Calculated properties

## wurtzite ZnO (P63mc)
rigid-ion Morse (force field) results
bulk modulus: 151 GPa
expt.: bulk modulus = 143 GPa (hexagonal, 293 K, polycrystal average from single-crystal data)

## Bi2LiKO6 (#146)
SevenNet-0+D3(BJ) (machine-learned potential) results
bulk modulus: 85 GPa